r2SCAN on HSE06 geometries gives a Mn-on-Ti substitution in anatase titanium dioxide (space group I41/amd) (charge -2, spin 5/2, about D2d symmetry) a combined contribution of all manganese atoms to the net spin magnetisation of 4.41 electrons, a combined contribution of all oxygen atoms to the net spin magnetisation of 0.27 electrons and a combined contribution of all titanium atoms to the net spin magnetisation of 0.33 electrons.